With HSE12, we obtain for Pd2CuSn4 (R-3m) (-0.8% biaxial strain in the (10-10) plane) a computed band gap E_g of 0.0 eV.